DFT results

Al6ZnGeP8 (space group Cm, #8) was studied in HSE, where its computed SOC-corrected band gap equals 1.35 eV.

Within r2SCANh, Zn8Cu16PbSi7Te16S16 (space group P2, #3) is found to have a computed SOC-corrected band gap of 0.83 eV, a calculated density of 5.25 g cm⁻³ and an energy above the convex hull of competing phases of 69 meV/atom.

Within r2SCANh, Ag16Al16GeSe23S8 (space group P2) is found to have a computed SOC-corrected band gap of 1.28 eV, a calculated density of 4.72 g cm⁻³ and an energy above the convex hull of competing phases of 40 meV/atom.

Mo6La3PbO24 (space group P1, #1) was studied in r2SCANh, where its computed SOC-corrected band gap equals 1.98 eV and its calculated density equals 5.20 g cm⁻³.

ReRu11O47Br (space group P1, #1) was studied in HSE, where its computed SOC-corrected band gap equals 2.92 eV.

Within HSE, Zr12Li23N23 (space group P1, #1) is found to have a computed SOC-corrected band gap of 1.44 eV.

Within HSE, Y11Lu11Pb2O36 (space group Pm, #6) is found to have a computed SOC-corrected band gap of 2.03 eV.

Within HSE, ordered Ba0.75Sr2.25BiBr3 (space group C2, #5) is found to have a computed SOC-corrected band gap of 1.69 eV and an energy above the convex hull of competing phases of 39 meV/atom.

Within r²SCAN, CdMgSrP2 (space group P2_1/c, #14) (temperature: 300, carriers: holes, doping: 19) is found to have a computed SOC-corrected band gap of 1.58 eV.

ReNb7Ta7IrO40 (space group Cm, #8) was studied in r2SCANh, where its computed SOC-corrected band gap equals 1.34 eV, its calculated density equals 4.91 g cm⁻³ and its energy above the convex hull of competing phases equals 100 meV/atom.

Ga9As8N (space group P1, #1) was studied in HSE, where its computed SOC-corrected band gap equals 0.67 eV.

Na20Ag3BiGe8Se28 (space group P2) was studied in HSEsol, where its computed SOC-corrected band gap equals 1.23 eV, its calculated density equals 4.14 g cm⁻³ and its energy above the convex hull of competing phases equals 31 meV/atom.

MoNb7IrTi7La8O48 (space group P1, #1) was studied in r2SCANh, where its computed SOC-corrected band gap equals 1.83 eV, its calculated density equals 5.80 g cm⁻³ and its energy above the convex hull of competing phases equals 13 meV/atom.

ordered Mg2.8125Cd0.1875N2 (space group R3, #146) was studied in HSEsol, where its computed SOC-corrected band gap equals 2.43 eV, its calculated density equals 3.19 g cm⁻³ and its energy above the convex hull of competing phases equals 35 meV/atom.

W3HfCl10 (space group C2/m, #12) (gap: G0W0, wavelength: 589, thickness: 500) was studied in G0W0@r2SCAN (with r2SCAN's spin-orbit coupling added), where its computed SOC-corrected band gap equals 4.72 eV and its computed lowest direct gap minus fundamental gap (SOC included) equals 0.02 eV.

SnMg26Se27 (space group F-43m, #216) was studied in HSEsol, where its computed SOC-corrected band gap equals 1.63 eV, its calculated density equals 3.38 g cm⁻³ and its energy above the convex hull of competing phases equals 53 meV/atom.

Y11AgNb3ReO28 (space group P1) was studied in HSE, where its computed SOC-corrected band gap equals 1.57 eV, its calculated density equals 5.67 g cm⁻³ and its energy above the convex hull of competing phases equals 41 meV/atom.

Within HSE, IrAl16Ga8In7O48 (space group P1, #1) is found to have a computed SOC-corrected band gap of 2.41 eV, a calculated density of 4.91 g cm⁻³ and an energy above the convex hull of competing phases of 107 meV/atom.

Sn7PdSr16O32 (space group P2/m, #10) was studied in r2SCANh, where its computed SOC-corrected band gap equals 3.13 eV, its calculated density equals 5.79 g cm⁻³ and its energy above the convex hull of competing phases equals 6 meV/atom.

Within r2SCAN+U, NiTeO3 (space group P6_3, #173) is found to have a computed SOC-corrected band gap of 3.60 eV.

Within HSE, PbHgCd4O10B2 (space group Pnma, #62) is found to have a computed SOC-corrected band gap of 1.78 eV.

RuTiGa14Bi8O36 (space group P2, #3) was studied in r2SCANh, where its computed SOC-corrected band gap equals 1.72 eV, its calculated density equals 7.16 g cm⁻³ and its energy above the convex hull of competing phases equals 11 meV/atom.

Within HSE, Ga4ZnGeSi3O15 (space group P2_1/m, #11) is found to have a computed SOC-corrected band gap of 4.23 eV, a calculated density of 4.30 g cm⁻³ and an energy above the convex hull of competing phases of 68 meV/atom.

YMg5Zn14O21H20F19 (space group P1, #1) was studied in HSE, where its computed SOC-corrected band gap equals 5.02 eV.

Zr15Pd2Mg31O64 (space group Pm, #6) was studied in HSE, where its computed SOC-corrected band gap equals 2.33 eV.

Within HSE06+D3, TlIn3O4(OH)4 (space group P-1) is found to have a computed SOC-corrected band gap of 2.77 eV, a calculated density of 7.10 g cm⁻³ and an energy above the convex hull of competing phases of 19 meV/atom.

Within r2SCANh, WTi15Zn16O48 (space group R3, #146) is found to have a computed SOC-corrected band gap of 1.34 eV, a calculated density of 5.48 g cm⁻³ and an energy above the convex hull of competing phases of 25 meV/atom.

BaSr3Ga2Nb2O12 (space group P42/mcm) was studied in HSE, where its computed SOC-corrected band gap equals 4.81 eV.

Ba17HgSb6B6O18 (space group P31m, #157) was studied in HSEsol, where its computed SOC-corrected band gap equals 1.67 eV, its calculated density equals 5.22 g cm⁻³ and its energy above the convex hull of competing phases equals 16 meV/atom.

Bi3K4SbO12 (space group R3, #146) was studied in HSE, where its computed SOC-corrected band gap equals 3.00 eV, its calculated density equals 5.47 g cm⁻³ and its energy above the convex hull of competing phases equals 5 meV/atom.

Within HSE, TaTi4Cu3O12 (space group P6_3/mcm, #193) is found to have a computed SOC-corrected band gap of 2.39 eV.

Sn15Ti8TeO48 (space group Cmm2, #35) was studied in HSE, where its computed SOC-corrected band gap equals 2.38 eV, its calculated density equals 6.12 g cm⁻³ and its energy above the convex hull of competing phases equals 52 meV/atom.